Simulation summary

crystal & space group & case & theory & remark & result & observed \\
\hline
Mg2GeO4 & Fd-3m & Ga substituting for Ge, 1 in 8 & HSE06 & doubtful: the cells may be in different spin or electronic states, so their differences needn't come from the stated change & theoretical largest gap near E$_F$ 5.120 eV; theoretical E$_{LUMO}$ − E$_{HOMO}$ 0.000 eV & Mg2GeO4 (spinel, Fd-3m): optical gap = 5.1 eV (film, spectroscopic ellipsometry) \\
CdZnTe$_2$ & R3m & Al at the Cd position (Al$_{\mathrm{Cd}}$), 1 in 7 & MS0 & - & theoretical largest gap near E$_F$ 1.048 eV; theoretical E$_{LUMO}$ − E$_{HOMO}$ 0.000 eV & - \\
wurtzite zinc monosulfide & P6$_3$mc & Si at the Zn position (Si$_{\mathrm{Zn}}$), 1 in 18 & HSE06 & - & theoretical largest gap near E$_F$ 1.892 eV; theoretical E$_{LUMO}$ − E$_{HOMO}$ 1.892 eV & undoped ZnS (2H, P63mc): band gap = 3.91 eV (2 K, gap at Gamma) \\
Al$_2$B$_5$N$_7$ & C2 & - & DD-r²SCANH & - & theoretical largest gap near E$_F$ 5.854 eV; theoretical E$_{LUMO}$ − E$_{HOMO}$ 5.854 eV & - \\
SnSi$_5$Ge$_6$ & P2 & - & TASK & - & theoretical largest gap near E$_F$ 0.949 eV; theoretical E$_{LUMO}$ − E$_{HOMO}$ 0.949 eV & - \\
cubic hafnium vanadate & Pa$\bar{3}$ & - & GAM & - & theoretical largest gap near E$_F$ 2.681 eV; theoretical E$_{LUMO}$ − E$_{HOMO}$ 2.681 eV & - \\
Mg$_2$Zn$_2$STe$_3$ & Pm & - & PBEsol & - & theoretical largest gap near E$_F$ 1.405 eV; theoretical E$_{LUMO}$ − E$_{HOMO}$ 1.405 eV & - \\
Y$_3$Sc$_2$GaN$_6$ & Cm & - & HSE06 & - & theoretical largest gap near E$_F$ 1.684 eV; theoretical E$_{LUMO}$ − E$_{HOMO}$ 1.684 eV & - \\
Pb3TeO4I2 & C2 & neutral O vacancy, 30-atom cell & r²SCAN & - & theoretical largest gap near E$_F$ 1.527 eV; theoretical E$_{LUMO}$ − E$_{HOMO}$ 1.527 eV & - \\
Ga$_7$AlTe$_2$Se$_6$ & P3m1 & Cl at the Se position (Cl$_{\mathrm{Se}}$) (site 5 of 6), 1 in 18 & HSE06+D3(BJ) & - & theoretical largest gap near E$_F$ 1.064 eV; theoretical E$_{LUMO}$ − E$_{HOMO}$ 0.000 eV; maximum local spin moment 0.095 μ_B & - \\
Cd3PI3 & Pm & Ga substituting for Cd (site 2 of 3), 1 in 12 & RS-DDH & - & theoretical largest gap near E$_F$ 1.152 eV; theoretical E$_{LUMO}$ − E$_{HOMO}$ 1.025 eV; net spin magnetic moment per cell 1 μ_B; maximum local spin moment 0.244 μ_B & - \\
CdGeTeO6 & P312 & F substituting for O, 1 in 18 & PBEsol & - & theoretical largest gap near E$_F$ 1.313 eV; theoretical E$_{LUMO}$ − E$_{HOMO}$ 0.000 eV & - \\
wurtzstannite CZGeS & - & Si at the S position (Si$_{\mathrm{S}}$) (site 1 of 3), 1 in 16 & r²SCAN & - & theoretical largest gap near E$_F$ 0.366 eV; theoretical E$_{LUMO}$ − E$_{HOMO}$ 0.366 eV & undoped Cu2ZnGeS4 (wurtz-stannite, Pmn21): band gap = 2.14 eV (indirect, E parallel to b, extrapolated to 0 K, polarised optical absorption) \\
LiNbFeSn & F$\bar{4}$3m & - & CAM-B3LYP & - & theoretical largest gap near E$_F$ 3.650 eV; theoretical E$_{LUMO}$ − E$_{HOMO}$ 3.650 eV & - \\
GaSF & Pnnm & Sb substituting for S, 1 in 8 & r²SCAN & doubtful & theoretical largest gap near E$_F$ 1.189 eV & - \\
BaVS$_2$O$_8$ & R$\bar{3}$ & W at the vanadium position (W$_{\mathrm{V}}$), 1 in 4 & TASK & doubtful: the moment doesn't fit the electron count, so bands are partly filled on this k-mesh & theoretical largest gap near E$_F$ 2.242 eV; theoretical E$_{LUMO}$ − E$_{HOMO}$ 0.000 eV & - \\